Simulation summary

| Formula | Symmetry | System | Theory | Remark | Result |
|---|---|---|---|---|---|
| ZrGa3O6 | C2/m | - | DFT-r2SCAN | - | formation energy -2.38 eV/atom |
| Mn7Nb4Zr2(01-15) | R-3m | - | DFT-r2SCAN | - | surface energy per unit area 2.29 J/m² |
| ludwigite-type NiCoFeO5B | - | - | r2SCAN+U | - | volume 9.6 Å3/atom |
| MgSc5Si | P21/m | - | DFT-r2SCAN | the magnetic order is undecided | total magnetic moment per atom 0.00 μB/atom |
| NiCaLi2O3 | R3m | - | DFT-r2SCAN | the magnetic order is undecided | largest site-resolved magnetic moment 1.64 μ_B; μ0M 0.34 T; ferromagnetic stabilization energy relative to the lowest competing magnetic order 0.0 meV per magnetic atom |
| TiRbTe2 | C2/m | - | PBEsol+DMFT at 600 K with a fixed double counting, paramagnetic | - | gap in the paramagnetic DMFT spectral function 0.0 eV; maximum instantaneous local moment along a single axis (DMFT) 1.69 μ_B; maximum single-axis long-lived local moment of the paramagnetic phase from DMFT 0.80 μ_B |
| Pd9Co3Te8 | R32 | double counting: fixed, bands: r2scan, kelvin: 600 | r2SCAN+DMFT at 600 K with a fixed double counting, paramagnetic | - | gap in the paramagnetic DMFT spectral function 0.0 eV; maximum instantaneous local moment along a single axis (DMFT) 1.44 μ_B |
| AlPt6Li3 | Cmmm | - | DFT-r2SCAN | - | total magnetic moment per atom 0.00 μB/atom |
| V3Sc5Ca | P63/mcm | - | DFT-r2SCAN | - | largest site-resolved magnetic moment 2.78 μ_B; μ0M 0.00 T; magnitude of the spin polarization at the Fermi level 0.00 %; ferromagnetic stabilization energy relative to the lowest competing magnetic order -325 meV per magnetic atom |
| ZnMg3O4 | P-6m2 | - | DFT-r2SCAN | - | D_calc 3.79 g/cc; decomposition energy ΔEd (compound minus competing phases) 61 meV/atom; cohesive energy per atom 4.82 eV/atom |
| CuMoO4-III | P-1 | (110) surface | DFT-r2SCAN | - | surface energy per unit area 0.56 J/m² |
| LiInS | P4/nmm | - | r2SCAN+rVV10 | - | volume 20.7 Å3/atom |